Calculated properties

crystal, space group, case, functional, remark, surface energy [J/m²]
MnNi4Zn3, #166, (01-18) surface, r²SCAN, -, 1.79
LiBa4CuO4(CO3)2, I-42m, (101) surface, r²SCAN, may be polar, 0.73
V47WN24, #8, (010) surface, r²SCAN, -, 3.09
Zn15RhO16, #8, (041) surface, r²SCAN, -, 1.07